First-principles data

Q: What does HSE06 give for a (001)-oriented surface of cubic GaCo4Se8 [F-43m, #216] (10.0 Å film)?
A: The work function φ is 5.79 eV.

Task: estimate the r²SCAN result for the (100) surface of Zr2Ni2Sb [P4/mbm] (10.2 Å film).
Answer: work function φ 3.51 eV